bare NiAl(110), surface Ni atom (bonded to 6 Al and 3 Ni, and to S of the adsorbate; 0.1 Å below the adsorbate-free surface's top heavy atom; one of 2 alike) beside reacted COS (split into CO (on Ni) and S (on Al and Ni)), coverage 1.08 per nm²
functional: r2SCAN on r2SCAN+rVV10 geometries
remark: other products may be lower
atoms-in-molecules (AIM) charge on Ni in the ground state: -1.38 e
final-state partial charge on Ni from Bader analysis, including the charge of the core hole: -0.65 e

interstitial Cu in amorphous WN, seeded in the largest open-volume sites and relaxed, site-averaged
functional: PBEsol on r2SCAN geometries
remark: the same calculation in r2SCAN missed its lab check; a learned potential made the glass; other atoms move most in some hops; single hops understate the barrier to diffusion
smallest single-jump activation barrier: 0.98 eV
saddle-point energy of the lowest-barrier hop relative to bulk Cu: 1.63 eV

H/Si(111) at a coverage of one H on each first-layer Si, reaction Si-H* + GaMe3 → Si-GaMe2* + CH4 (ligand exchange on a hydrogen-ended surface), cell area 1.15 nm²
functional: r2SCAN+rVV10
d(Ga–Si) of the new bond in the product: 2.41 Å

solid Pd(C9H5F5NO)2 (C9H5F5NO has SMILES [O-]C(=Cc1ccccn1)C(F)(F)C(F)(F)F), molecular solid, P21/c, 2 f.u. per primitive cell
functional: rev-vdW-DF2
remark: this method missed its lab check on differences between like compounds; this functional's sublimation energies depend on the pseudopotentials
sublimation energy at 0 K without ZPE: 156.1 kJ/mol
ΔH_sub(298 K) estimated as ΔE_static − 2RT: 151.1 kJ/mol
cohesive energy of the crystal relative to unrelaxed molecules: 161.6 kJ/mol
energy of the gas-phase optimised molecule relative to the isolated molecule in its crystal conformation: -5.6 kJ/mol